Simulation summary

triclinic ordered AuSI0.5Br0.5 [P1, No. 1] by revTPSS (remark: doubtful: it includes the strain energy of another functional's geometry) => ΔH_mix relative to AuSBr (P-1) and AuSI (P-1) -2.526 meV atom⁻¹